DFT results

MgPbZnS3 (Imm2), at 4 GPa
functional: MACE-MPA-0+D3(BJ) (machine-learned potential)
volume: 18.8 Å³ per atom

orthorhombic ordered TiSi$_{0.75}$Ge$_{0.25}$ (Cmmm)
functional: DFT (PBEsol)
density of states within about 0.2 eV of the Fermi energy: 0.563 states/eV per atom